The fluorine-magnesium pair (F_O–Mg_Hf) in ZrHfO4 [Pc] (polar orthorhombic phase, Hf and Zr in alternate (001) planes, charge 0, spin 1/2, on the O site with 1 Hf and 2 Zr at a mean 2.11 Å, about C1 symmetry, nucleus: Zr with 7 O at 2.01 to 2.27 Å, 2.27 Å from the atom with the most spin) was studied in r²SCAN on HSE06 geometries (remark: this charge is never the stable one; the isotropic part is numerically unsure by about 3 MHz; the isotropic part lacks core polarization; in a test radical the isotropic part was over 25% off the all-electron value), where its isotropic ⁹¹Zr hyperfine coupling a equals 7.72 MHz.
Within HSE06, the germanium-fluorine pair (Ge_Zr–F_i) in monoclinic ZrO2 (charge 0, spin 1/2, about C1 symmetry, nucleus: Zr with 8 O at 2.05 to 2.38 Å, 2.23 Å from the atom with the most spin) (remark: a lower, rearranged state exists; the isotropic part is numerically unsure by about 3 MHz; the isotropic part lacks core polarization) is found to have an isotropic ⁹¹Zr hyperfine coupling a of 13.4 MHz.